DFT results

- Ga2AlNAs2 in I-4m2, at 2.5 GPa: SOGGA11 (remark: without LO-TO splitting) top optical phonon 461 cm-1
- ordered ZnGa0.5Al1.5O4 in R-3m, #166, biaxial ε∥ = +1.2%, (0001) plane: DFT (PBEsol) (remark: without LO-TO splitting) top optical phonon 716 cm-1
- Cd3ZnTe4 in P3m1: HISS (remark: without LO-TO splitting) top optical phonon 185 cm-1
- CsIrSe2 in P6_3/mmc, #194, using the CsIrS2 cell parameters: SOGGA11 (remark: without LO-TO splitting) top optical phonon 252 cm-1
- Ca3La2 in R-3m, #166, external pressure of 8 GPa: DFT (PBEsol) (remark: without LO-TO splitting) top optical phonon 207 cm-1
- CsRbWF6 in P3m1, #156: PET-MAD-S 1.6 (machine-learned potential) (remark: without LO-TO splitting) top optical phonon 595 cm-1
- HfWIn4 in F-43m, #216: PET-OMat-S (machine-learned potential) (remark: without LO-TO splitting) top optical phonon 279 cm-1
- ordered Hg0.8Zn0.2S in I-4m2, #119, uniaxial strain ε = -0.5% along [100]: PET-OMAD-S (machine-learned potential) (remark: without LO-TO splitting) top optical phonon 282 cm-1
- KMg4As3 in R-3m: HSE06 hybrid DFT (remark: without LO-TO splitting) top optical phonon 352 cm-1
- KCdSb in P4/nmm: PET-OMAD-S (machine-learned potential) (remark: without LO-TO splitting) top optical phonon 143 cm-1
- ordered Si0.25Ge0.75 in R3m, #160: Tersoff (force field) (remark: without LO-TO splitting) top optical phonon 435 cm-1
- CaCo2Si2 in I4/mmm, #139, biaxial ε∥ = +2.4%, (001) plane: DFT (PBEsol) (remark: without LO-TO splitting) top optical phonon 380 cm-1